When Mn on Ge's site in diamond-cubic Ge (Fd-3m) (neutral, 3 unpaired electrons, 1e20 defects/cm³) is calculated with PBEsol (partly with r2SCAN force constants) + T-matrix and Boltzmann transport (remark: the same calculation in r2SCAN missed its lab check; leaves out scattering by the defect's spin or reorientation; from a small supercell, whose images affect the defect strongly; the host's gap nearly or wholly closes in this functional), the avg. phonon-defect scattering rate (ΔM only, f = 0.5 THz) is 0.00083 ns⁻¹, the avg. phonon-defect scattering rate (ΔM only, f = 1 THz) is 0.015 ns⁻¹, the avg. phonon-defect scattering rate (ΔM only, f = 1.5 THz) is 0.13 ns⁻¹, the avg. phonon-defect scattering rate (ΔM only, f = 2 THz) is 0.97 ns⁻¹, the avg. phonon-defect scattering rate (ΔM only, f = 3 THz) is 2.6 ns⁻¹ and the avg. phonon-defect scattering rate (ΔM only, f = 4 THz) is 0.56 ns⁻¹.
When Cr on the C site (Cr_C) in 3C-SiC (F-43m) (net charge +2, 2 unpaired e⁻, Cr relaxes off-site to a V-Cr_i-like complex, 1E20 defects/cc, no scattering by free electrons or holes) is calculated with HSE06 (partly with r2SCAN force constants) + T-matrix and Boltzmann transport (remark: the same calculation in r2SCAN missed its lab check on dopants that give free carriers; leaves out scattering by the defect's spin or reorientation; from a small supercell, whose images affect the defect strongly; the force constants are rough), the avg. phonon-defect scattering rate (ΔM only, f = 2 THz) is 0.15 ns⁻¹, the avg. phonon-defect scattering rate (ΔM only, f = 3 THz) is 0.88 ns⁻¹, the avg. phonon-defect scattering rate (ΔM only, f = 4 THz) is 3.6 ns⁻¹, the avg. phonon-defect scattering rate (ΔM only, f = 6 THz) is 44 ns⁻¹, the avg. phonon-defect scattering rate (ΔM only, f = 8 THz) is 110 ns⁻¹ and the avg. phonon-defect scattering rate (ΔM only, f = 12 THz) is 41 ns⁻¹.